Simulation summary

Ta_i in monoclinic hafnium oxide in #14 (charge state -1) was studied in r2SCAN, where its Bader charge on a single O atom at 2.1 Å from the defect centre equals -1.31 e, its ⟨q_Bader⟩ over 3 O atoms at 2.2 Å from the defect centre equals -1.33 e, its ⟨q_Bader⟩ over 2 O atoms at 2.3 Å from the defect centre equals -1.35 e, its q_Bader(Hf) for one atom 2.6 Å from the defect center (lower of 2 distinct values at this distance) equals 2.24 e, its Bader charge of one Hf atom 2.6 Å from the defect center (higher value of the 2 types at that distance) equals 2.32 e and its q_Bader(Hf) for one atom 2.8 Å from the defect center (lower of 2 distinct values at this distance) equals 2.38 e.